Calculated properties

CuNiO2 (Pmmm), +1% uniaxial strain along [010], other dimensions held; hybrid DFT (HSE06); DOS within ~0.4 eV of EF: 0.198 states/eV per atom
NbW₃S₄Se₄ (P6̄m2, no. 187); DFT (LDA); DOS within ~0.4 eV of EF: 0.228 states/eV per atom
MoMnAs (P4/nmm, no. 129), uniaxial [100] strain of +1.5%; EV93; DOS within ~0.4 eV of EF: 0.655 states/eV per atom; highest spin magnetic moment among all atomic sites: 3.220 μ_B
NbMoSe₄ (P3̄m1, no. 164); DFT (LDA); DOS within ~0.4 eV of EF: 0.402 states/eV per atom